First-principles data

Task: estimate the DFT (LDA) result for a bilayer of GaSe-type GaInSe2 (Se-In-Ga-Se from the bottom) on GaSe-type GaInSe2 (Se-Ga-In-Se from the bottom) sliding from AbbA BaaB to AbbA CbbC stacking (stacking order: bottom → top, anions: uppercase) (remark: not checked against measurements).
Answer: cell parameter a (kept at the isolated-layer value) 3.823 Å, activation energy for interlayer sliding from AbbA BaaB stacking 16.48 meV per unit cell, sliding barrier per area (out of AbbA BaaB stacking) 1.302 meV/Å², interlayer sliding barrier from the AbbA CbbC stacking 13.83 meV per unit cell and peak interlayer shear stress (out of AbbA BaaB stacking) 273 MPa

Task: estimate the rev-vdW-DF2 result for a bilayer of ZrSSe (S-Zr-Se from the bottom) sliding from AbC AcB to AbC BaC stacking (stacking order: bottom → top, anions: uppercase) (remark: not checked against measurements).
Answer: cell parameter a (kept at the isolated-layer value) 3.713 Å, electrostatic potential step change (top − bottom, in vacuum) -113.7 mV and half the magnitude of the change in 2D out-of-plane polarization on switching 0.503 pC/m

Task: estimate the DFT (LDA) result for a bilayer of α-In2Se3-type In2S3 (fourfold side down) on α-In2Se3-type In2S3 (fourfold side up) sliding from AcBbA BcCaB to AcBbA CaAbC stacking (at +4% biaxial strain, sites lettered from the bottom, anions in capitals) (remark: not checked against measurements).
Answer: lattice parameter fixed to that of the isolated monolayer at the same strain 3.977 Å, electrostatic potential step change (top − bottom, in vacuum) -139.5 mV, half the magnitude of the change in 2D out-of-plane polarization on switching 0.618 pC/m, interlayer shear strength 504 MPa, 2D elastic tensor component C11 of one layer 64.5 N/m and 2D elastic tensor component C12 of one layer 23.3 N/m

Q: What does DFT (LDA) give for In2Te3 bilayer (α-In2Se3 type) with the upper layer fourfold side up on the lower layer fourfold side down, sliding from AbBcA BaCcB to AbBcA CbAaC (stacking order: bottom → top, anions: uppercase) (remark: not checked against measurements; a layer's own planes slip at some shifts, so it may keep its form only by symmetry)?
A: The cell parameter a (kept at the isolated-layer value) is 4.264 Å, the electrostatic potential step change (top − bottom, in vacuum) is -159.2 mV, the half the magnitude of the change in 2D out-of-plane polarization on switching is 0.705 pC/m and the interlayer shear strength is 513 MPa.

Q: What does rev-vdW-DF2 give for a bilayer of GaSe-type Ga2SSe (Se-Ga-Ga-S from the bottom) on GaS sliding from AbbA BccB to AbbA CaaC stacking (sites lettered from the bottom, anions in capitals, strained to a common lattice) (remark: not checked against measurements)?
A: The lattice constant is 3.645 Å, the electrostatic potential step change (top − bottom, in vacuum) is 38.7 mV and the half the magnitude of the change in 2D out-of-plane polarization on switching is 0.171 pC/m.

Q: What does r2SCAN+rVV10 give for a CuInP2S6-type monolayer of CuYP2Se6 (relaxed from a polar start, dipole pointing up) (remark: another form is lower than the polar one)?
A: The lattice constant is 6.502 Å.

Task: estimate the rev-vdW-DF2 result for a bilayer of H-MoSeTe (Se-Mo-Te from the bottom) on H-MoSeTe (Te-Mo-Se from the bottom) sliding from AbA BaB to AbA CbC stacking (stacking order: bottom → top, anions: uppercase) (remark: not checked against measurements).
Answer: cell parameter a (kept at the isolated-layer value) 3.409 Å

Task: estimate the r2SCAN+rVV10 result for an antiparallel bilayer of H-WTe2 on PtS2 sliding from AbC AcA to AbC BaB stacking (sites lettered from the bottom, anions in capitals, strained to a common lattice) (remark: not checked against measurements).
Answer: lattice constant 3.534 Å, isotropic in-plane strain imposed on the PtS2 layer 0.18 %, biaxial strain of the H-WTe2 layer -0.20 %, electrostatic potential step change (top − bottom, in vacuum) -178.2 mV, half the magnitude of the change in 2D out-of-plane polarization on switching 0.789 pC/m and interlayer binding energy (in AbC AcA stacking) 21.72 meV/Å²

Task: estimate the optB86b-vdW result for a 6-layer MoS2 film with layer sequence AbA BcB AbA BcB CaC BcB (anion sites in capitals, lettered from the bottom) (stacking order: bottom → top, anions: uppercase) (remark: not checked against measurements).
Answer: cell parameter a (kept at the isolated-layer value) 3.161 Å, dipole potential step (upper vacuum relative to lower vacuum) -59.5 mV and 2D electric polarization along the upward surface normal -0.527 pC/m

Q: What does optB86b-vdW give for the AbBcBbA BcCaCcB to AbBcBbA CaAbAaC sliding transition of a parallel WSi2N4 bilayer (-4% in-plane biaxial strain, sites labeled bottom to top, uppercase for anions and lowercase for cations) (remark: not checked against measurements)?
A: The lattice parameter fixed to that of the isolated monolayer at the same strain is 2.792 Å, the electrostatic potential step change (top − bottom, in vacuum) is -175.3 mV, the half the magnitude of the change in 2D out-of-plane polarization on switching is 0.776 pC/m, the interlayer shear strength is 392 MPa, the 2D elastic tensor component C11 of one layer is 703.8 N/m and the 2D elastic tensor component C12 of one layer is 235.2 N/m.

Q: What does rev-vdW-DF2 give for a bilayer of GaSe-type GaInS2 (S-In-Ga-S from the bottom) on SnS2 sliding from AbC AccA to AbC BaaB stacking (sites lettered from the bottom, anions in capitals, strained to a common lattice) (remark: not checked against measurements)?
A: The lattice constant is 3.705 Å, the electrostatic potential step change (top − bottom, in vacuum) is -47.7 mV, the half the magnitude of the change in 2D out-of-plane polarization on switching is 0.211 pC/m and the critical interlayer shear stress to slide out of AbC AccA stacking is 354 MPa.